Simulation summary

the Σ13(134) boundary of Rh with F occupying interstitial position 2 was studied in r²SCAN (CP2K, on a learned potential's structure), where its specific resistance γR equals 0.4361 fΩ m².
Within PET-MAD (a learned potential), Si migration along O-Si⁴⁺-O at the Si(110)/SiO₂ interface under +3.2% strain (model A, around site 8, Si-O-Si angles 129° and 153°) is found to have a formation energy (reference: atom in c-Si) of 3.54 eV and a ΔE of the hop of -0.553 eV.
Within PET-MAD (a learned potential), N hopping along Si³⁺-S(for O)-Si³⁺ at a rough Si(001)/SiO2 interface (across 21: Si-O-Si 146°) at +5.0% strain is found to have a formation energy (reference: atom in c-Si) of 0.448 eV and a migration energy barrier of 0.141 eV.
Within PET-MAD (a learned potential), a Σ11(113) Rh GB with S inserted interstitially at position 2 is found to have a segregation energy per defect of -0.836 eV, a boundary energy γ of -0.688 J/m^2 and an excess volume per unit area of 1.15 Å.
Within HSE, interfacial B in -1.2%-strained Si(110)/SiO₂ (hop path Si⁰→Si³⁺→O, model A, entry #34: r(Si–Si) = 2.42 Å, θ(Si–O–Si) = 143°) is found to have a formation energy (reference: atom in c-Si) of 1.56 eV, a ΔE of the hop of 0.989 eV and a migration energy barrier of 1.88 eV.
a Σ27(115) CSL boundary in Cu (form II) was studied in LDA (SIESTA, unrelaxed, basis: double-ζ polarised, transmission mesh ang: 130), where its specific resistance γR equals 0.1065 fΩ m².
the Σ3(111) GB in Cu with interstitial O at site 3 in a 3× supercell was studied in r²SCAN (our DFT code, relaxing), where its segregation energy per defect equals -0.248 eV, its boundary energy γ equals -0.222 J/m^2, its excess volume per unit area equals 0.633 Å and its specific resistance γR equals 1.895 fΩ m².
the Mo Σ19(116) GB with interstitial C at site 1 was studied in LDA (CP2K, on a learned potential's structure), where its specific resistance γR equals 0.8739 fΩ m².
Within PET-MAD (a learned potential), C hopping along Si⁰-Si¹⁺-O at a Si(110)/SiO2 interface, model C (entry 47: Si-Si 2.35 Å, Si-O-Si 141°) at +3.2% strain is found to have a formation energy (reference: atom in c-Si) of 0.826 eV and a ΔE of the hop of 2.30 eV.
Within a tunnelling model on HSE06 with spin–orbit coupling, the Sb-doped a-Co₀.₅₀Si₀.₅₀/Si contact (sample 4, dopant on Si site 1 in plane 2, with 4 Si neighbors) is found to have a log₁₀ of the contact resistance-area product in Ω·cm² of -9.10.
Within PET-MAD (a learned potential, unrelaxed), sample 7 of the Si₀.₅Ge₀.₅/amorphous Ti₀.₅₀(Si,Ge)0.50 junction with Sb in place of Si at film site 1 (neighboring atoms: 1 Ge and 3 Si) is found to have a segregation energy with respect to a bulk site of -0.14 eV.
Within HSE, S hopping along Si⁴⁺-NH(for O)-Si⁴⁺ in amorphous SiO2, model A (across 31: Si-O-Si 142°) is found to have a formation energy (reference: atom in c-Si) of 0.435 eV and a ΔE of the hop of -0.0999 eV.